SnGeSi4N8 in Pm; GFN1-xTB (tight binding); hole effective mass (harmonic mean over directions): 2.148 mₑ; shear modulus (VRH average): 67.04 GPa; E_VRH: 172.9 GPa; Poisson's ratio (Voigt–Reuss–Hill average): 0.290; Vickers hardness (empirical model): 10.12 GPa
rhombohedral Sb in R-3m; LDA; DOS within ~0.4 eV of EF: 0.162 states/eV per atom